When ordered Ga2Se2.5S0.5 (Cm) is calculated with DFT (LDA), the ΔHf is -0.58 eV per atom.